{"formula": "amorphous InGaZnO4 (cooled at 270 K/ps)", "case": "In atom (neighbours O at 2.04, 2.12, 2.22, 2.28 and 2.48 Å; nearest metal Ga at 2.99 Å; 2.04 Å from the defect) with the most spin in its sphere at an O vacancy (charge +1; the missing O was bonded to 2 In and 2 Zn; nearest metals Zn at 1.8 Å, In at 2.0 Å, Zn at 2.1 Å, In at 2.4 Å and Ga at 3.4 Å)", "xc": "r2SCAN", "remark": "not checked against measurements; a learned potential made the glass; it may ionize in a larger cell; this method's Ga and In couplings were 30 to 70% too small in two measured radicals; the isotropic part lacks core polarization; this form is never the stable one in HSE06", "isotropic hyperfine constant A_iso of ¹¹⁵In [MHz]": 2265, "weakest principal hyperfine coupling to the indium-115 nucleus [MHz]": 2216, "¹¹⁵In hyperfine coupling tensor principal component (intermediate in magnitude) [MHz]": 2220, "¹¹⁵In A-tensor principal value (largest by absolute value) [MHz]": 2358}